Simulation summary

Formula  Case  Method  Remark  Mean length of the stretching bonds [Å]
hydroxylated (101) face of α-cristobalite SiO2 with 4.9 OH nm⁻² present as single silanols  band of the antisymmetric Si-O stretch of O bonded to two Si (one mode per cell) at the reacting site after the step O-H* + SiMe3(NEt2) → O-SiMe2(NEt2)* + CH4, cell area 1.6 nm²  PBEsol  the product may have lower forms  1.629